{"compound": "Rb2CoF6", "space_group": "Fm-3m", "method": "LDA", "theoretical band-gap energy [eV]": 0.00}
{"compound": "CuMg2GaTe4", "space_group": "#121", "method": "HSE06", "theoretical band-gap energy [eV]": 1.88}
{"compound": "ordered K0.5Na0.5Sr0.5Ca0.5I3", "space_group": "#146", "system": "+2% uniaxial strain parallel to [11-20]", "method": "AM05", "theoretical band-gap energy [eV]": 4.33}
{"compound": "ordered CuAlSe1.75S0.25", "space_group": "#44", "method": "HSE06", "theoretical band-gap energy [eV]": 2.00}
{"compound": "SrSc2TiO6", "space_group": "P4/mmm", "system": "on the lattice of SrSc2HfO6", "method": "GW (G0W0@PBEsol)", "theoretical band-gap energy [eV]": 0.86}
{"compound": "SnAl2C", "space_group": "#166", "method": "LDA", "theoretical band-gap energy [eV]": 0.00}
{"compound": "ordered Na0.5Li0.5In0.5Ga0.5S2", "space_group": "#82", "method": "TM", "theoretical band-gap energy [eV]": 2.70}
{"compound": "Cr3Pd7", "space_group": "#12", "system": "spin-polarized, FM", "method": "LDA", "theoretical band-gap energy [eV]": 0.00}
{"compound": "C8H8N18O8", "space_group": "P-1", "system": "-1% biaxial strain in the (001) plane", "method": "PBE0", "theoretical band-gap energy [eV]": 3.71}
{"compound": "Sc4InSeS2", "space_group": "#10", "method": "LDA", "theoretical band-gap energy [eV]": 0.00}
{"compound": "Ti9Al3C2N", "space_group": "P-3m1", "system": "-1.2% biaxial strain in the (10-10) plane", "method": "r2SCAN", "theoretical band-gap energy [eV]": 0.00}
{"compound": "CSe2", "space_group": "#60", "method": "HSE06+D3", "theoretical band-gap energy [eV]": 3.11}
{"compound": "CsAuZnSe2", "space_group": "#67", "method": "evGW0@r2SCAN", "theoretical band-gap energy [eV]": 3.07}
{"compound": "IrAuCd2In2", "space_group": "#123", "method": "r2SCAN+SOC", "theoretical band-gap energy [eV]": 0.00}
{"compound": "NiMoSb2", "space_group": "#194", "method": "HSE06", "theoretical band-gap energy [eV]": 0.00}
{"compound": "As2Se3", "space_group": "#12", "measured": "As2Se3 (phase not stated): optical gap 1.78 eV (single crystal, 298 K, photon energy where absorption coefficient is 100 cm-1)", "method": "MS-B86bl", "theoretical band-gap energy [eV]": 0.68}
{"compound": "WTiNb2O8", "space_group": "#8", "method": "HSE06", "theoretical band-gap energy [eV]": 0.00}
{"compound": "GeCl2F3I", "space_group": "#64", "method": "HSE06+D3", "remark": "doubtful: it relaxed to a cell whose proportions differ from the given one's by over 8%", "theoretical band-gap energy [eV]": 3.35}
{"compound": "Sr4CaTe5", "space_group": "R-3m", "method": "evGW@r2SCAN", "theoretical band-gap energy [eV]": 2.96}
{"compound": "InB4P4Sb", "space_group": "#160", "method": "HSE06", "theoretical band-gap energy [eV]": 0.00}
{"compound": "AgCu2AlTe4", "space_group": "#121", "method": "HSE06", "theoretical band-gap energy [eV]": 0.00}
{"compound": "BaCrF6", "space_group": "#225", "method": "r2SCAN+SOC", "remark": "doubtful: the run may have ended in a false, metastable or unconverged electronic or spin state", "theoretical band-gap energy [eV]": 0.00}
{"compound": "Nb2VW", "space_group": "#123", "method": "PBEsol", "theoretical band-gap energy [eV]": 0.00}
{"compound": "BeCd4Se5", "space_group": "I-4", "method": "GLLB-SC", "theoretical band-gap energy [eV]": 1.98}
{"compound": "ordered ReSSe0.5Te0.5", "system": "two-dimensional crystal", "method": "HSEsol", "theoretical band-gap energy [eV]": 0.00}
{"compound": "Ag2MnI6", "space_group": "#225", "method": "vdW-DF2", "theoretical band-gap energy [eV]": 0.00}
{"compound": "CdTiN2", "space_group": "Pna21", "method": "SG4", "theoretical band-gap energy [eV]": 1.94}
{"compound": "La3Ru2Al3", "space_group": "#12", "method": "HSE03", "theoretical band-gap energy [eV]": 0.00}
{"compound": "PbGaF5", "space_group": "#15", "method": "PBEsol", "theoretical band-gap energy [eV]": 4.35}
{"compound": "Ba2LaCoO6", "space_group": "#225", "method": "AM05", "theoretical band-gap energy [eV]": 0.00}
{"compound": "ordered Ta0.5Nb0.5Mo6", "space_group": "#148", "system": "+1.5% biaxial strain in (0001), no Poisson relaxation", "method": "HSE06", "theoretical band-gap energy [eV]": 0.00}
{"compound": "Li2CuSbS4", "space_group": "#7", "system": "ε_biax = -1% in the (001) plane", "method": "r2SCAN", "theoretical band-gap energy [eV]": 1.31}